{"compound": "CuAgSn2Zn2Mn2Se8", "space_group": "No. 5", "method": "PBEsol+DMFT", "max. long-lived d moment (PM state) [μ_B]": 4.319, "largest equal-time local magnetic moment of any d shell [μ_B]": 4.377}
{"compound": "Fe7Ir", "space_group": "No. 123", "system": "silver at the iridium position (Ag_Ir), sublattice concentration 1/4", "method": "PBEsol+DMFT", "max. long-lived d moment (PM state) [μ_B]": 2.202, "largest equal-time local magnetic moment of any d shell [μ_B]": 2.565}
{"compound": "dimanganese boride", "space_group": "No. 140", "system": "oxygen at the boron position (O_B), doped with 12.5% oxygen", "method": "PBEsol+DMFT", "max. long-lived d moment (PM state) [μ_B]": 0.581, "largest equal-time local magnetic moment of any d shell [μ_B]": 2.121}
{"compound": "Hf3RhCo2", "space_group": "No. 123", "method": "PBEsol+DMFT", "max. long-lived d moment (PM state) [μ_B]": 0.540, "largest equal-time local magnetic moment of any d shell [μ_B]": 1.495}
{"compound": "RhIn2", "space_group": "No. 225", "method": "PBEsol+DMFT", "max. long-lived d moment (PM state) [μ_B]": 0.036, "largest equal-time local magnetic moment of any d shell [μ_B]": 1.109, "quasiparticle mass enhancement 1/Z": 1.056}
{"compound": "Co3NiCu2", "space_group": "No. 6", "method": "PBEsol+DMFT", "max. long-lived d moment (PM state) [μ_B]": 1.278, "largest equal-time local magnetic moment of any d shell [μ_B]": 1.730, "quasiparticle mass enhancement 1/Z": 3.632}
{"compound": "VRuCoGa", "space_group": "P4mm", "method": "PBEsol+DMFT", "max. long-lived d moment (PM state) [μ_B]": 0.480, "largest equal-time local magnetic moment of any d shell [μ_B]": 1.821}
{"compound": "Ti5N", "space_group": "No. 15", "method": "PBEsol+DMFT", "max. long-lived d moment (PM state) [μ_B]": 0.137, "largest equal-time local magnetic moment of any d shell [μ_B]": 1.637, "quasiparticle mass enhancement 1/Z": 1.230}
{"compound": "CsCl-type cobalt monosilicide", "space_group": "No. 221", "system": "tungsten at the cobalt position (W_Co), doped with 6.25% tungsten", "method": "PBEsol+DMFT", "max. long-lived d moment (PM state) [μ_B]": 0.401, "largest equal-time local magnetic moment of any d shell [μ_B]": 1.339}
{"compound": "ScFeZn4", "space_group": "No. 216", "method": "PBEsol+DMFT", "max. long-lived d moment (PM state) [μ_B]": 1.208, "largest equal-time local magnetic moment of any d shell [μ_B]": 2.036}
{"compound": "CrP4", "system": "(001) film, about 11 Å thick", "method": "PBEsol+DMFT", "max. long-lived d moment (PM state) [μ_B]": 1.568, "largest equal-time local magnetic moment of any d shell [μ_B]": 2.358}
{"compound": "Ta4FeCu", "space_group": "P4/mcc", "method": "PBEsol+DMFT", "max. long-lived d moment (PM state) [μ_B]": 0.308, "largest equal-time local magnetic moment of any d shell [μ_B]": 1.748}